Simulation summary

Ti6Ru7Al16 intermetallic (space group No. 225), (110) surface, terminated by Ti2Ru3Al8 over 2 Al
functional: r2SCAN
work function: 4.48 eV